Simulation summary

When In_Sb (8-fold site) in tetragonal uranium gold antimonide UAuSb2 (P4/nmm) (sublattice concentration 1/16) is calculated with MACE-MPA-0 (machine-learned potential), the substitution energy is 0.67 eV. We ran BEEF-vdW on In_Si in rhombohedral HfGe2Si3N8 (R-3m) (sublattice concentration 1/6) (remark: doubtful: it includes the strain energy of another functional's geometry) and found that its substitution energy is 5.08 eV. When Co substituting for Cu in YCuBC (P4/nmm) (1 in 8) is calculated with r2SCAN+rVV10 (remark: doubtful: it includes the strain energy of another functional's geometry), the substitution energy is -0.16 eV. We ran DFT (PBEsol) on Ag_Si in β-Si3N4 (P63/m) (sublattice concentration 1/18) and found that its substitution energy is 10.00 eV. When Zn_Ge (site 3 of 3) in orthorhombic ordered SrSi0.25Ge0.75 (Pmm2) (sublattice concentration 1/12) is calculated with DFT (PBEsol), the substitution energy is 0.92 eV. When Cu_Ni (6-fold site) in trigonal Ni2AgAl3 intermetallic (P3m1) (sublattice concentration 1/8) is calculated with optB88-vdW (remark: doubtful: it includes the strain energy of another functional's geometry), the substitution energy is 0.73 eV. When P_S (site 2 of 3) in orthorhombic strontium zinc sulfide Sr2ZnS3 (Pnma) (sublattice concentration 1/24) is calculated with r2SCAN+D3(BJ) (remark: doubtful: it includes the strain energy of another functional's geometry), the substitution energy is 3.35 eV. When C_N (next to 4 Al) in orthorhombic ordered Sc0.4Al0.6N (Imm2) (sublattice concentration 1/25) is calculated with DFT (r2SCAN), the substitution energy is 4.59 eV. When Pt_Zn (site 1 of 2) in 4H-ZnS (sublattice concentration 1/16) is calculated with DFT (r2SCAN), the substitution energy is 3.24 eV. When Li substituting for Sn in Pb3SnSe2Te2 (P4mm) (1 in 4) is calculated with hybrid DFT (HSE06) (remark: doubtful: it includes the strain energy of another functional's geometry), the substitution energy is -0.99 eV. When Zr_Hf in rhombohedral HfPd4Al3 intermetallic (R-3m) (sublattice concentration 1/4) is calculated with r2SCAN+rVV10, the substitution energy is 0.06 eV. We ran GAM on Hf_Sc (next to 5 Sb and 1 Te) in orthorhombic Sc4Sb3Te (Cmmm) (sublattice concentration 1/16) (remark: doubtful: it includes the strain energy of another functional's geometry) and found that its substitution energy is 1.41 eV. We ran hybrid DFT (HSE06) on Hg substituting for Ga in ScAuGa (P-6m2) (1 in 12) (remark: doubtful) and found that its substitution energy is 0.90 eV. We ran hybrid DFT (HSE06) on Sc_La (next to 7 Ga) in orthorhombic La4RhGa3 intermetallic (Pmm2) (sublattice concentration 1/16) and found that its substitution energy is 0.43 eV. We ran mBEEF on Ag_Li in rhombohedral LiNbO3 (R3c) (sublattice concentration 1/8) (remark: doubtful: it includes the strain energy of another functional's geometry) and found that its substitution energy is 4.38 eV. When Ge_As (9-fold site) in hexagonal yttrium ruthenium arsenide YRu6As4 (P-6m2) (sublattice concentration 1/12) is calculated with vdW-DF3-opt1, the substitution energy is 0.16 eV.